Computed values

- an interstitial O2 molecule in amorphous InGaZnO4, at a site beside a void where it rests at charge 0 as a triplet O2 molecule, with O bonded to In at 2.63 Å, and O bonded to no metal: DD-PBE0 (remark: a learned potential made the glass; not checked against measurements, and a related check on crystals missed; one site in one model) correlation energy U including structural relaxation -0.28 eV